DFT results

| crystal | symmetry | functional | result |
|---|---|---|---|
| Na2Pb3HfSe6 | C2/m | r²SCAN+rVV10 | mean Na Bader volume 9.4 Å³; mean Pb Bader volume 25.7 Å³; mean Hf Bader volume 13.8 Å³; mean Se Bader volume 34.3 Å³ |
| monoclinic Cs1 S1 Si1 Te2 Tl1 | C2/m | r²SCAN+rVV10 | mean Cs Bader volume 39.7 Å³; mean Tl Bader volume 34.5 Å³; mean Si Bader volume 11.3 Å³; mean Te Bader volume 48.4 Å³; mean S Bader volume 33.1 Å³ |
| MnTi3S6 | P-31c | r2SCAN | mean Mn Bader volume 10.8 Å³; mean Ti Bader volume 9.1 Å³; mean S Bader volume 24.2 Å³ |
| monoclinic F6 Pb1 Th1 | P2/c | r²SCAN+rVV10 | mean Pb Bader volume 21.1 Å³; mean Th Bader volume 16.7 Å³; mean F Bader volume 14.4 Å³ |
| trigonal Ag1 Pd2 Te3 | P3̄m1 | r2SCAN | mean Ag Bader volume 21.5 Å³; mean Pd Bader volume 19.2 Å³; mean Te Bader volume 28.6 Å³ |
| tetragonal Co1 Cs1 K2 O2 | I4/mmm | r2SCAN | mean Cs Bader volume 35.8 Å³; mean K Bader volume 19.3 Å³; mean Co Bader volume 24.8 Å³; mean O Bader volume 17.8 Å³ |
| monoclinic Br1 Ge1 Se1 | C2/m | r²SCAN+rVV10 | mean Ge Bader volume 16.4 Å³; mean Se Bader volume 35.7 Å³; mean Br Bader volume 38.5 Å³ |
| Bi2Zr2O7 | Fd-3m | r2SCAN | mean Bi Bader volume 17.6 Å³; mean Zr Bader volume 10.1 Å³; mean O Bader volume 14.1 Å³ |
| orthorhombic Cr1 Fe2 Ir3 | Cmmm | r2SCAN | mean Cr Bader volume 9.4 Å³; mean Fe Bader volume 9.5 Å³; mean Ir Bader volume 17.3 Å³ |
| orthorhombic Al1 Ca1 Ge1 | Pnma | r2SCAN | mean Ca Bader volume 14.5 Å³; mean Al Bader volume 16.0 Å³; mean Ge Bader volume 34.7 Å³ |
| triclinic C₁₇H₁₈O₃S | P1̄ | r²SCAN+rVV10 | mean C Bader volume 10.2 Å³; mean H Bader volume 6.2 Å³; mean O Bader volume 15.9 Å³; mean S Bader volume 16.2 Å³ |
| Sc2RhGe2 | P4/mbm | r2SCAN | mean Sc Bader volume 11.4 Å³; mean Rh Bader volume 23.0 Å³; mean Ge Bader volume 20.6 Å³ |
| tetragonal Mg2 Pt1 Zn1 | I4̄m2 | r2SCAN | mean Mg Bader volume 5.8 Å³; mean Pt Bader volume 32.6 Å³; mean Zn Bader volume 19.5 Å³ |
| K3Tl2RhO6 | C2/m | r2SCAN | mean K Bader volume 17.5 Å³; mean Tl Bader volume 17.2 Å³; mean Rh Bader volume 12.1 Å³; mean O Bader volume 13.0 Å³ |
| tetragonal B2 Mo1 Ti2 | P4/mbm | r2SCAN | mean Ti Bader volume 8.9 Å³; mean Mo Bader volume 16.6 Å³; mean B Bader volume 11.4 Å³ |
| triclinic C₃₀H₃₆N₂O₂ | P1̄ | r²SCAN+rVV10 | mean C Bader volume 9.3 Å³; mean H Bader volume 6.3 Å³; mean O Bader volume 17.5 Å³; mean N Bader volume 13.3 Å³ |
| antifluorite sodium selenide | - | r²SCAN+rVV10 | mean Na Bader volume 10.5 Å³; mean Se Bader volume 55.6 Å³ |
| rhombohedral Br4 Cl1 N5 Sr10 | R3̄m | r2SCAN | mean Sr Bader volume 19.2 Å³; mean N Bader volume 23.1 Å³; mean Br Bader volume 36.4 Å³; mean Cl Bader volume 32.0 Å³ |
| tetragonal La2 Mg1 Pd2 | P4/mbm | r2SCAN | mean La Bader volume 23.8 Å³; mean Mg Bader volume 16.2 Å³; mean Pd Bader volume 30.7 Å³ |
| tetragonal Mg6 O8 V1 Zn1 | P4/mmm | r²SCAN+U | mean Mg Bader volume 4.5 Å³; mean Zn Bader volume 8.3 Å³; mean V Bader volume 9.3 Å³; mean O Bader volume 13.4 Å³ |
| orthorhombic Ba1 K4 O9 Si3 | Ama2 | r2SCAN | mean K Bader volume 19.3 Å³; mean Ba Bader volume 24.1 Å³; mean Si Bader volume 2.9 Å³; mean O Bader volume 17.9 Å³ |
| tetragonal Mg6 Sc1 Zr1 | P4/mmm | r2SCAN | mean Sc Bader volume 18.5 Å³; mean Mg Bader volume 17.3 Å³; mean Zr Bader volume 57.9 Å³ |
| FeNiSb6 | C2/m | r2SCAN | mean Fe Bader volume 13.3 Å³; mean Ni Bader volume 14.3 Å³; mean Sb Bader volume 26.6 Å³ |
| Li2CrF6 | P21/c | r²SCAN+U | mean Li Bader volume 2.9 Å³; mean Cr Bader volume 6.3 Å³; mean F Bader volume 13.3 Å³ |
| orthorhombic Cu1 Ru1 Zn6 | Cmmm | r2SCAN | mean Ru Bader volume 17.5 Å³; mean Cu Bader volume 13.1 Å³; mean Zn Bader volume 12.8 Å³ |
| monoclinic Co1 Rh1 Sc2 Te2 | Pm | r2SCAN | mean Co Bader volume 16.0 Å³; mean Sc Bader volume 11.3 Å³; mean Rh Bader volume 21.3 Å³; mean Te Bader volume 28.4 Å³ |
| Hf2MnZn | P4/mmm | r2SCAN | mean Hf Bader volume 15.1 Å³; mean Mn Bader volume 17.7 Å³; mean Zn Bader volume 19.0 Å³ |
| orthorhombic Er5 Pt4 | Pnma | r2SCAN | mean Er Bader volume 15.9 Å³; mean Pt Bader volume 29.9 Å³ |
| monoclinic As1 Ni8 Si2 | C2/m | r2SCAN | mean Ni Bader volume 11.0 Å³; mean Si Bader volume 10.0 Å³; mean As Bader volume 14.2 Å³ |
| cubic tin(IV) iodide | P4̄3m | r²SCAN+rVV10 | mean Sn Bader volume 22.2 Å³; mean I Bader volume 50.7 Å³ |
| triclinic Ag1 I2 Se6 | P1̄ | r²SCAN+rVV10 | mean Ag Bader volume 19.2 Å³; mean Se Bader volume 26.7 Å³; mean I Bader volume 39.9 Å³ |
| tetragonal As1 Gd2 O2 Sb1 Zn2 | P4mm | r2SCAN | mean Gd Bader volume 16.2 Å³; mean Zn Bader volume 14.6 Å³; mean Sb Bader volume 33.7 Å³; mean As Bader volume 28.2 Å³; mean O Bader volume 13.0 Å³ |